Calculations on Y2CoAuAl4 in #38 with r²SCAN yield a states at the Fermi level of 0.40 per eV per atom.

With r²SCAN, we obtain for Sc3Zr3In in #176 a states at the Fermi level of 1.00 per eV per atom.

With r²SCAN, we obtain for Ba2Ag3Ga4Sn in #115 a states at the Fermi level of 0.47 per eV per atom.

Calculations on Sc2GeP in #63 with r²SCAN yield a states at the Fermi level of 0.32 per eV per atom.